Calculated properties

[Pt(SO$_4$)(H$_2$O)$_3$] in aqueous solution, square planar, singlet, ligand bound by 1 sulfuryl O; ligand, in any protonation state: sulfate by B3LYP-D4/C-PCM with no outer waters → bond length from Pt to the ligand's sulfuryl O 2.007 Å, d$_{min}$(Pt–OH2) 2.039 Å, longest Pt–O(aqua) distance 2.072 Å